Simulation summary

Within GGA-PBE, willemite-II Si3N4 is found to have a total energy with respect to the P31c structure of 99.30 meV per atom.